Simulation summary

Calculations on neutral Vac_{Ga} in In2GaP2As (Cm) (36-atom cell, from the pure elements) with r2SCAN meta-GGA yield an energy of formation of 4.4 eV.

With HSE06 hybrid DFT, we obtain for Ir2Rh(10-10) surface (P-3m1) (9.3 Å film) a DOS within ~0.2 eV of EF of 0.887 states/eV per atom.

Calculations on a sheet of Ag2CrBr6 (R-3) (2 layers) with r2SCAN meta-GGA yield a work function φ of 6.5 eV.

With vdW-DF-cx, we obtain for rock salt indium arsenide(110) surface (Fm-3m) (16.0 Å film) a work function φ of 4.7 eV. Experiment gives InAs (F-43m) a work function of 4.9 eV (single crystal, (110) face, cleaved facet).

With MGGAC, we obtain for TiWRu3CoNi2 (P-4m2) a calculated bandgap energy of 0.0 eV.

With DFT (PBEsol), we obtain for Cr4GeSe8 (F-43m) an a-axis length of 10.32 Å.

With HSE06 hybrid DFT, we obtain for N substituting for S (site 2 of 3) in Cu3SbS4 (Pmn21) (1 in 16) a DOS within ~0.4 eV of EF of 0.247 states/eV per atom.

With HSE06 hybrid DFT, we obtain for Zr2Pt2SnSi (R3m) an a-axis length of 4.400 Å, a c-axis lattice parameter of 21.61 Å, a ρ of 9.894 g cm⁻³, a mean NN distance of 2.633 Å and an avg. distance from Sn to its 4 NNs of 2.735 Å.